Task: estimate the HSE06 on r²SCAN geometries result for an O atom (bonded to 2 In, 1 Ga and 1 Zn; 3.62 Å from the defect) at an O vacancy holding one H (charge +1; as H on metal; the missing O was bonded to 3 In; nearest metals In at 2.1 Å, In at 2.1 Å, In at 2.2 Å, Zn at 2.9 Å and Ga at 3.4 Å) in amorphous InGaZnO4 cooled from the melt at 3 K/ps (remark: such values missed their lab check; a learned potential made the glass).
Answer: ¹⁷O quadrupolar coupling constant C_Q -2.41 MHz